Simulation summary

formula; system; method; remark; shortest O(adsorbate)-Cu(surface) bond length [angstrom]
HO₂ adsorbed on the clean Cu(111) surface; undissociated, 1.14 molecules/nm²; RPBE; at best metastable, as a reacted form is lower in r2SCAN+rVV10; 2.03